First-principles data

Within r2SCAN meta-GGA, Ru substituting for In (6-fold site) in Pt2In3 (P-3m1) (1 in 18) (remark: doubtful: it includes the strain energy of another functional's geometry) is found to have a substitutional energy of 2.68 eV.
Al(Sn) (site 1 of 3) in LaPtSn2 (P21/m, No. 11) (1 in 16) was studied in optB88-vdW, where its substitutional energy equals -0.54 eV.
Ta substituting for Sb in Sb2Se2Te (R-3m) (1 in 14) was studied in SevenNet-0 (machine-learned potential) (remark: doubtful: it includes the strain energy of another functional's geometry), where its substitutional energy equals -1.12 eV.
A vanadium-for-Al substitution in Co2AlSi2 (P-3m1, No. 164) (1 in 6) was studied in GGA-PBEsol, where its substitutional energy equals 0.74 eV.
Within r2SCAN+rVV10, Si(As) in SrPd2SnAs (Cmme, No. 67) (1 in 6) is found to have a substitutional energy of 0.32 eV.
Pb(Bi) in Cu4Sn3Bi (Pmm2, No. 25) (1 in 4) was studied in DFT-LDA (remark: doubtful: it includes the strain energy of another functional's geometry), where its substitutional energy equals -0.04 eV.
Within rVV10, Se(Te) in GeBiTe3 (P-31m, No. 162) (1 in 18) is found to have a substitutional energy of -0.25 eV.
Within r2SCAN meta-GGA, As(Se) (site 2 of 2) in Ca2MgSe3 (Immm, No. 71) (1 in 15) is found to have a substitutional energy of 2.97 eV.
Ti(Pd) in TaPd2 (Immm, No. 71) (1 in 18) was studied in GGA-PBEsol, where its substitutional energy equals 1.04 eV.
Ag(Pb) (5-fold site) in Pb3CdS4 (Imm2, No. 44) (1 in 9) was studied in HSE06 hybrid DFT (remark: doubtful: it includes the strain energy of another functional's geometry), where its substitutional energy equals 1.62 eV.
Zn substituting for Na in Na2CS3 (C2/c) (1 in 12) was studied in r2SCAN meta-GGA, where its substitutional energy equals 2.00 eV.
Al(Ga) (site 1 of 2) in barium gallate (Cc, No. 9) (1 in 8) was studied in r2SCAN meta-GGA, where its substitutional energy equals -2.90 eV.